{"formula": "zinc-blende GaAs", "sg": "F-43m", "case": "Ga on As's site next to O on As's site, charge 0, spin 1/2, about C1 symmetry, nucleus: O with 3 Ga at 1.98 to 2.03 Å, part of the defect, 3.97 Å from the atom with the most spin", "xc": "HSE06", "smallest-magnitude principal value of the ¹⁷O hyperfine tensor [MHz]": 2.68, "principal component of A(¹⁷O) with the second-largest magnitude [MHz]": 3.17, "largest-magnitude principal value of the ¹⁷O hyperfine tensor [MHz]": 3.71, "core-polarization contribution to the ¹⁷O isotropic hyperfine coupling constant [MHz]": -0.04}